Calculated properties

3C-SiC (F-43m), Er on Si's site, neutral, 1 unpaired electron by r2SCAN meta-GGA => shortest Er–C distance around Er (×3) 2.19 Å, spring constant along the Er–C axis for each of the 3 nearest C atoms 12.3 eV/Å², Er–C distance (4th nearest C atom) 2.21 Å, bond-stretching force constant k between Er and its 4th closest C atom 10.2 eV/Å²